DFT results

| Crystal | Space group | Case | Functional | Remark | Isotropic hyperfine constant a(²⁹Si) [MHz] | ²⁹Si dipolar hyperfine coupling T (A∥ = a_iso + 2T) [MHz] |
|---|---|---|---|---|---|---|
| alpha-quartz silicon dioxide | P3₂21 | complex formed by S replacing O and Al replacing Si, charge 0, spin 1/2, about C1 symmetry, nucleus: Si with 3 O at 1.59 to 1.60 Å and 1 S at 2.12 Å, 2.12 Å from the atom with the most spin | DD-PBE0 on HSE06 geometries | the isotropic part lacks core polarization | 26.6 | 0.59 |
| diamond cubic elemental silicon | - | complex formed by substitutional S and substitutional Pt, charge -1, spin 1/2, about Cs symmetry, nucleus: Si with 3 Si at 2.34 to 2.52 Å, 1 S at 2.66 Å and 1 Pt at 2.79 Å, 2.79 Å from the atom with the most spin | HSE06 | this charge is never the stable one; the isotropic part lacks core polarization | 17.6 | 0.51 |
| 4H-SiC | P63mc | F on C's site next to Sc on Si's site, 4H polytype, charge -1, spin 1/2, on the hexagonal site of Si and the quasi-cubic site of C, about Cs symmetry, nucleus: Si with 4 C at 1.88 to 1.90 Å, 5.18 Å from the atom with the most spin, mean of 2 alike | HSE06 | the isotropic part lacks core polarization | -28.7 | -2.04 |
| beta-trisilicon tetranitride | - | complex formed by Ti replacing Si and Si on the N site, charge +3, spin 1, on the N site with 3 Si at a mean 1.74 Å, about Cs symmetry, nucleus: Si with 4 N at 1.67 to 1.88 Å and 1 Si at 2.50 Å, 2.95 Å from the atom with the most spin | r²SCAN on HSE06 geometries | the isotropic part lacks core polarization | -4.29 | -0.39 |
| θ-Al2O3 | C2/m | N on O's site next to Si on Al's site, charge +1, spin 1/2, on the Al site with 4 O at a mean 1.77 Å and the O site with 3 Al at a mean 1.79 Å, about C1 symmetry, nucleus: Si with 3 O at 1.64 to 1.67 Å and 1 N at 1.72 Å, part of the defect, 1.72 Å from the atom with the most spin | r²SCAN on HSE06 geometries | the isotropic part lacks core polarization | 38.0 | 0.43 |
| zinc-blende SiGe | F-43m | Ga on Si's site next to a vacancy of Si, an ordered alloy, charge 0, spin 1/2, about C1 symmetry, nucleus: Si with 4 Ge at 2.39 to 2.43 Å, 5.95 Å from the atom with the most spin | HSE06 | the isotropic part lacks core polarization | -25.2 | -5.10 |
| sinoite (disilicon dinitride oxide) | - | Mn replacing Si, charge 0, spin 3/2, about C1 symmetry, nucleus: Si with 1 O at 1.62 Å and 3 N at 1.72 to 1.73 Å, 2.97 Å from the atom with the most spin | r²SCAN on HSE06 geometries | the isotropic part lacks core polarization | -8.24 | -0.87 |
| zinc-blende gallium(III) arsenide | F4̄3m | complex formed by a Ga vacancy defect and Si replacing Ga, charge 0, spin 1, about C1 symmetry, nucleus: Si with 4 As at 2.36 to 2.40 Å, part of the defect, 6.11 Å from the atom with the most spin | r²SCAN on HSE06 geometries | the ground state is unsure; the isotropic part lacks core polarization | -1.66 | -0.57 |
| HfSiO4 | I41/amd | Si on Hf's site next to interstitial H, charge +2, spin 1/2, about C1 symmetry, nucleus: Si with 4 O at 1.58 to 1.67 Å, 1.67 Å from the atom with the most spin | DD-PBE0 on HSE06 geometries | the isotropic part lacks core polarization | 27.3 | -0.78 |